Computed values

We ran r2SCAN on B1 Se3 Zr4 in P63/mmc and found that its net magnetic moment is 0.00 μB per atom.